Computed values

| formula | symmetry | system | theory | remark | result |
|---|---|---|---|---|---|
| the gas-phase oxidative addition RhH(PF3)3 + HCl → RhH2Cl(PF3)3 | - | - | PW6B95-D3(BJ)//ωB97X-D3(BJ) | the same calculation in ωB97M-V missed its lab check on transition metals' reaction enthalpies | ΔH_rxn at 298 K -49.4 kJ mol⁻¹ |
| orthorhombic Hf₀.₅Zr₀.₅O₂(100) slab supported on non-crystalline SiO₂ | - | O atom (bonded to 2 Hf at 2.07 to 2.39 Å and 2 Zr at 2.21 to 2.26 Å; 2.3 Å from the defect's centre; 5.4 Å into the orthorhombic Hf0.5Zr0.5O2 from the interface) at an O vacancy (charge +2; 4.5 Å into the orthorhombic Hf0.5Zr0.5O2 from the interface) in a stack | r²SCAN ΔSCF on HSE06 geometries | atoms' shifts narrowly missed their lab check; one small model of the interface; the alloy is an ordered stand-in | O 1s BE shift vs. the same atom without the defect 0.46 eV |
| hexagonal hafnium diboride | #191 | Re diffusion by exchange with a vacancy, on Hf's site, paired with a vacancy of Hf | PBEsol on r²SCAN geometries | the same calculation in r2SCAN missed its lab check; may not be converged with the cell's size | Ea for diffusion at constant cv 5.53 eV |
| near-interface Si dangling bond with three O back-bonds at SiO₂/Si-strained Si₀.₅Ge₀.₅(001) | - | 3.6 Å into the amorphous SiO2 from interface 2, total charge 0, reaction: Si-F + H2O → Si-OH + HF | r²SCAN+rVV10 | one path at one site in one model; not checked against measurements | ΔEIS relative to a lone neutral passivated DB and H₂O gas -0.44 eV; energy of the transition state with respect to a lone neutral passivated site and a free H₂O molecule 0.81 eV |
| β-Si₃N₄(0001) surface bearing 6.0 OH and 6.0 NH per nm², with 2.7 HF per nm² adsorbed | - | 1.50 nm² cell | HSE06//r²SCAN+rVV10 | a rebuilt layer, which a real surface needn't reach; the starting surface has a lower form | shift of the vacuum level from the unmodified surface, relative to the potential deep in the slab -1.16 eV |
| (110) surface of tungsten with a 2×1 superstructure of oxygen in threefold hollows at half-monolayer coverage | - | Ti atom (in C6H18N3Ti; bonded to 3 N, and to 2 O of the surface) of the adsorbed product of the step Ti(NMe2)4 → Ti(NMe2)3* + NMe2*, coverage 0.88 per nm² | r²SCAN ΔSCF on r²SCAN+rVV10 geometries | its lab check passed, but had no case like this; its calibration, in a metal, may not carry over; the product may have lower forms; less sure for a transition metal in a compound | BE(Ti 2p3/2) relative to the Fermi edge with single-line experimental calibration 455.33 eV |
| reaction Ru(C6H6)(chd)(g) + 8 O3(g) → Ru(s) + 12 CO2(g) + 7 H2(g) | - | chd: 1,3-cyclohexadiene | RPBE//rev-vdW-DF2 | this method missed its lab check, putting depositions too far uphill | electronic energy of reaction -59.60 eV; Gibbs free energy of reaction at 200 °C and 1 bar partial pressure of each gas -66.55 eV; Gibbs free energy of reaction at 300 °C and 1 bar partial pressure of each gas -67.82 eV; Gibbs free energy of reaction at 400 °C and 1 bar partial pressure of each gas -69.10 eV |
| a-InGaZnO₄ (low density, 5.53 g/cc) | - | O atom (neighbours Ga at 1.77 Å (which has 3 O), In at 2.18 Å (5 O), In at 2.21 Å (5 O); 2.66 Å from the defect) at an O vacancy (charge +2; the missing O was bonded to 1 In, 1 Ga and 2 Zn; nearest metals Ga at 2.4 Å, In at 2.5 Å, Zn at 2.5 Å, Zn at 2.8 Å and Ga at 3.2 Å), 1 eV broadening, energy scale calibrated to ZnO's measured peak | LAK with a full core hole on r²SCAN geometries | not checked against measurements; a learned potential made the glass | O K-edge absorption cross section at the 1st of 4 peaks 1.01 Mb; cross section at the 2nd of 4 maxima in the O K-edge NEXAFS 0.77 Mb; σ_peak (O K-edge XAS, peak 3 of 4) 0.59 Mb; O K-edge XAS peak cross-section (peak 4 of 4) 0.38 Mb |
| Ga7AlAs8 | F-43m | Bi on Al's site, an ordered alloy | HSE06 | a further charge may be stable | most positive stable charge state 2 e; minimum stable charge q_min 0.00 e |
| wurtzite AlN with Ca on 8.33% of the cation sites and Zr on 8.33% of the cation sites | - | (0001) film at +1% biaxial strain, one quasi-random Al40Ca4Zr4N48 cell, uniform polarization reversal through the layered hexagonal structure | PBEsol | the same calculation in r2SCAN+rVV10 missed its lab check; real films switch at far lower fields | intrinsic coercive field from the maximum slope of the switching path, forward 24.0 MV/cm; intrinsic Ec from the steepest slope of the path (backward) 23.0 MV/cm |
| wurtzite (B4) ZnO with a bare (10-10) surface | - | surface Zn atom (bonded to 3 O, and to N of the adsorbate; 0.1 Å above the adsorbate-free surface's top heavy atom; one of 2 alike) beside the adsorbed product of the step Zr(NMe2)4 → Zr(NMe2)3* + NMe2*, coverage 0.75 per nm² | r²SCAN ΔSCF on r²SCAN+rVV10 geometries | its lab check passed, but had no case like this; its calibration, in a metal, may not carry over; the product may have lower forms | EB(Zn 2p3/2) (adsorbate-free surface E_vac = 0, calibrated to one experimental line) 1026.07 eV |
| gallium(III) nitride | - | Fᵢ-Li_Ga complex, charge -2, spin 1/2, about Cs symmetry, nucleus: Ga with 4 N at 1.95 to 1.97 Å, 2.66 Å from the atom with the most spin | PBEsol on HSE06 geometries | - | ⁶⁹Ga nuclear quadrupole coupling eQV_zz/h 6.11 MHz; ∫(ρ↑ − ρ↓) dV over the atom's Voronoi cell 0.002 electrons |
| second intermediate in the aqueous cleavage of the Si-O bond of Si(OSiH₃)F₂-OSiH₃ (a cluster model of SiO₂) by acid hydrolysis with H₃O⁺ | - | 1 further explicit water, etchant at 1 mol/L, associative path; at this point: adduct | B3LYP-D4/C-PCM | - | Si–O distance to the leaving group 1.881 Å |
| argutite (germanium oxide) | - | Mgᵢ defect, charge +2, no free-carrier scattering, averaged over directions | PBEsol (partly with r²SCAN force constants) + T-matrix and Boltzmann transport | the same calculation in r2SCAN missed its lab check on dopants that give free carriers; the defect's scattering is probably a little low | lattice thermal conductivity (LTC) with 1 × 10^17 defects/cm^3 at room temperature 44.9 W/(m·K); κ_lat(300 K) at a defect concentration of 1×10¹⁸ cm⁻³ 44.6 W/(m·K); lattice thermal conductivity at room temperature for a defect concentration of 1 × 10¹⁹ cm⁻³ 41.8 W/(m·K); lattice contribution to the thermal conductivity at room temperature with 1 × 10²⁰ defects per cm³ 29.5 W/(m·K); phonon heat conductivity for 1 × 10²¹ defects per cubic centimeter at room temperature 12.9 W/(m·K) |
| amorphous Ru₇₂B₂₈ with one added V atom | - | relaxed from the largest voids, mean over sites | PBEsol on r²SCAN geometries | not checked against measurements; a learned potential made the glass | E_sol vs. bulk V -0.53 eV; dissolution energy at the saddle point of the lowest-barrier hop, relative to bulk V 1.25 eV |
| I41/amd TiO₂ (anatase) as a freestanding (100) slab 8 cation layers thick | - | 2×1 cell, with 2 × (3 O replaced by 2 N) on each face per 72 Å² cell | LDA on r²SCAN+rVV10 geometries | not checked against measurements | surface energy γ (mean of both faces, relative to the crystal and free NH3 and H2O at 0 K) 3.07 J/m²; reaction energy per 3 O replaced by 2 N in the bare film, consuming NH₃ and releasing H₂O (negative if favorable) 4.861 eV; magnitude of the vacuum potential step across the slab 0.00 eV |
| RuSi | Pm-3m | Li migration by the vacancy mechanism, on Si's site, paired with a vacancy of Si | r2SCAN | not checked against measurements; may not be converged with the cell's size | Eb(solute–vacancy), with Eb > 0 for attraction -0.44 eV |
| t-Hf₀.₅Zr₀.₅O₂ (100) slab in vacuum (P42/nmc, 8 cation layers) | - | indexed on a 3.6 × 3.6 × 5.2 Å cell, Hf and Zr in alternate planes, 1×2 cell, bare | r²SCAN on r²SCAN+rVV10 geometries | not checked against measurements; it may have no barrier to the lower form; only metastable | surface energy γ (mean of both faces) 1.60 J/m²; total energy relative to the bulk m-phase (P21/c) 576.4 meV per cation; magnitude of the vacuum potential step across the slab 0.38 eV |
| amorphous 2:1:2 indium-gallium-zinc oxide | - | O atom (neighbours Ga at 1.81 Å (which has 4 O), Zn at 2.00 Å (4 O), In at 2.11 Å (5 O)), defect-free, quenched sample 6, 1 eV broadening, energy scale calibrated to ZnO's measured peak | r²SCAN with a full core hole | such values missed their lab check; a learned potential made the glass | O K-edge XANES onset energy at σ = 0.25 Mb 532.20 eV; O K-edge absorption centroid position in the 528–548 eV window 538.32 eV; E_peak (O K-edge XAS, peak 1 of 3) 534.7 eV; O K-edge XAS peak position (peak 2 of 3) 536.4 eV; E_peak (O K-edge absorption, peak 3 of 3) 544.9 eV |
| monoclinic zirconium oxide | #14 | Co_Zr defect, charge +1, spin 2, about C1 symmetry, nucleus: O with 1 Co at 1.94 Å and 3 Zr at 2.23 to 2.35 Å, 1.94 Å from the atom with the most spin | PBEsol on HSE06 geometries | a lower, rearranged state exists; the ground state is unsure; another electronic state than HSE06's | isotropic part of the ¹⁷O hyperfine tensor -2.85 MHz; A_dip(¹⁷O) (A∥ = A_iso + 2A_dip) 1.77 MHz; ¹⁷O quadrupole coupling constant -4.09 MHz; ∫(ρ↑ − ρ↓) dV over the atom's Voronoi cell 0.088 electrons |
| Al(CH₃CH(CH₂)CH₃)2(EtCp)(a) → Al(CH₃CH(CH₂)CH₃)(EtCp)(a) + CH₃CH(CH₂)CH₃(a) on aluminum/Ru-terminated RuAl(110) | - | - | RPBE//rev-vdW-DF2 | an adsorbate's ring lies on the surface, and has nearly left its metal | barrier height from the adsorbed reactant to the transition state 0.14 eV |
| a-InGaO (In:Ga = 1:1) | - | H atom (of a hydroxyl; nearest O at 1.110 and 1.260 Å; its O has Ga at 1.83 Å (which has 4 O), In at 2.16 Å (6 O), In at 2.26 Å (7 O)) at interstitial H (charge +1; as a hydroxyl; nearest metals Ga at 2.4 Å, Ga at 2.5 Å, In at 2.6 Å, In at 2.6 Å and In at 2.7 Å) | LAK on r²SCAN geometries | such values missed their lab check, which had only other elements; a learned potential made the glass | C_Q (e²qQ/h) of ²H 0.047 MHz; η (EFG) 0.28 |
| amorphous 10:1:1 indium-gallium-zinc oxide | - | O atom (bonded to 4 In; 3.83 Å from the defect) at an O vacancy holding one H (charge -1; as H on metal; the missing O was bonded to 4 In; nearest metals In at 1.7 Å, In at 1.9 Å, In at 2.6 Å, In at 2.6 Å and In at 4.0 Å) | HSE06 on r²SCAN geometries | such values missed their lab check; a learned potential made the glass; it may ionize in a larger cell; metals trap two of the electrons, and in HSE06 such forms are almost never as stable as charge +1 | ¹⁷O QCC (C_Q) -3.45 MHz |
| cubic zinc(II) sulfide | - | S_Zn defect, charge +1, Cs but nearly C2v symmetry, local vibrational mode: the highest of 3 | r2SCAN | - | harmonic frequency shift Δω for ³⁴S relative to ³²S at the defect's sulfur site -5.2 cm⁻¹ |
| Mo(CO)₆ on the (101) surface of α-cristobalite SiO₂ carrying 4.9 F atoms per nm² | - | coverage 0.61 per nm², intact | r²SCAN+rVV10 | not checked against measurements | electronic adsorption energy ΔE_ads, exothermic negative -0.53 eV |
| InN (10-10) surface, otherwise clean | - | reaction SiH3* → SiH2* + H* (decomposition of an adsorbed fragment; the group's H moves to a surface N atom that is two bonds from its site, and its Si atom bonds to a surface In atom that is three or more bonds from its site) at two bonded surface atoms (In-H and N-SiH3), 1.61 nm² cell | rev-vdW-DF2//r²SCAN+rVV10 | r2SCAN+rVV10 missed its lab check on barriers; other bonds change too; the product isn't quite the equation's | energy barrier of the reverse step 0.88 eV |
| subsurface O (interstitial) at stepped Ir(211) | - | the most weakly bound atom of an adsorbed layer of 15.1 O atoms/nm² (11 per cell), with the others left on the surface, most stable site 2.15 to 4.3 Å deep | rev-vdW-DF2 | - | O vib. freq. (fixed host, min. of 3 modes) 575 cm⁻¹; O vib. freq. (fixed host, 2nd highest of 3 modes) 603 cm⁻¹; highest of the three vibrational frequencies of O (host atoms fixed) 622 cm⁻¹ |
| ferroelectric LN | #161 | Wᵢ defect | HSE06 | a lower state may be missing; spin-orbit coupling matters here, and is left out; less sure for a partly filled d or f shell; the host's gap is unsure; the guest may have taken a host atom's site; this method missed its lab check | trap level Et − Ev (2+/0) 4.12 eV; trap depth Ec − Et (2+/0) 1.01 eV |
| a-GaZnO (Ga:Zn = 1:1) | - | Ga atom (with a share of the trapped electrons; neighbours O at 1.85, 1.99 and 2.05 Å; nearest metal Zn at 2.36 Å; 2.46 Å from the defect) at interstitial H (charge -1; as a hydroxyl; nearest metals Ga at 2.5 Å, Ga at 2.6 Å, Zn at 2.6 Å, Zn at 2.9 Å and Zn at 3.4 Å) | LAK ΔSCF on r²SCAN geometries | not checked against measurements; a learned potential made the glass; metals trap two of the electrons; includes a lasting rearrangement of the glass; without the cell's charged background, about 0.2 eV higher per unit of positive charge | Ga 2p core-level binding energy shift relative to the Ga average in the defect-free film -0.70 eV |
| trigonal Al₃Ni₂ | #164 | Cl diffusing interstitially | r2SCAN | not checked against measurements; the lowest interstitial has a host atom off its site, which may take a high barrier to reach; in the undisturbed crystal it would dissolve less, bind to vacancies much more strongly and perhaps move faster; one hop wasn't confirmed by a DFT saddle, so a barrier may be higher; reaching this path from the most stable site may cost more | energy barrier to diffusion parallel to the (001) plane uncorrected for zero-point vibrations 1.11 eV; Em in the (001) plane (incl. ZPE) 1.10 eV |
| hydrogen-terminated germanium (100)-(2×1) with one hydrogen atom at each end of every dimer | - | band of the N-C stretch of CH3 bonded to N (mixed with the C-C stretch of CH3 bonded to C; the lower in wavenumber of 2 such; 3 modes per cell) at the reacting site after the step Ge-H* + Hf(NEtMe)4 → Ge-Hf(NEtMe)3* + HNEtMe, 1.3 nm² cell | r²SCAN+rVV10 | the product may have lower forms | harmonic vibrational frequency (intensity-weighted average) 1016 cm⁻¹ |
| amorphous silicon oxycarbide with 9% C and no H (modelled as Si42C10O64) | - | reaction Si-C + CH3OH → Si-OCH3 + H-C of one molecule with one Si-C bond, mean over 3 typical bonds | rev-vdW-DF2 on r²SCAN+rVV10 geometries | barely checked against measurements; the glass is a bond-switching model; probably about 0.2 eV too low, to judge by coupled cluster on molecules | TS energy (relative to the isolated molecule and bare glass) 2.82 eV |